* CuIn2Ga8 (P4/mmm): r²SCAN states at the Fermi level 0.36 per eV per atom
* rhombohedral AgAuBaPd (R3m, No. 160): r²SCAN states at the Fermi level 0.40 per eV per atom
* tetragonal Mg2SiSrZn (I4mm, No. 107): r²SCAN states at the Fermi level 0.30 per eV per atom
* monoclinic Ga3Si2Y2 (C2/m, No. 12): r²SCAN states at the Fermi level 0.25 per eV per atom
* monoclinic GaLaNi (C2/m, No. 12): r²SCAN states at the Fermi level 0.50 per eV per atom
* Nb2V4W5 (P-1): r²SCAN states at the Fermi level 0.87 per eV per atom
* monoclinic CoNi (Cm, No. 8): r²SCAN states at the Fermi level 0.83 per eV per atom
* hexagonal BaIn2Mg3 (P6_3/mmc, No. 194): r²SCAN states at the Fermi level 0.50 per eV per atom